caesium niobate (CsNbO3) (P4mm) / PBEsol / B_0: 69 GPa
Ca2Hg3Cu2 (C2/m) / r2SCAN / formation energy from the elements: -0.28 eV/atom
Cd5ZnSe3Te3 (P3m1) / MS1 / calculated bandgap: 0.56 eV
TiPtAl2 (P4/mmm) / LDA / formation energy from the elements: -0.73 eV/atom
Sn4InCa (Immm) / RPA@r2SCAN / formation energy from the elements: -0.20 eV/atom
Pt2SeS (P4/mmm) / r2SCAN / volume per atom: 17.0 Å3/atom
W3NbS3Se5 (P3m1) / rev-vdW-DF2 / formation energy from the elements: -0.76 eV/atom
Hf3SSe5 (P31m) / MACE-MPA-0+D3(BJ) (machine-learned potential) / G_Hill: 27.47 GPa / VRH-averaged elastic modulus E: 65.52 GPa / second-order elastic constant C11: 120.5 GPa / second-order elastic constant C12: 16.53 GPa / second-order elastic constant C13: 8.96 GPa / second-order elastic constant C33: 45.38 GPa